Simulation summary

ordered PbSe$_{0.4}$Te$_{0.6}$ in C2/m
functional: DFT-r2SCAN
calculated maximum gap around the Fermi energy: 0.845 eV
calculated ε(lowest unoccupied) − ε(highest occupied): 0.845 eV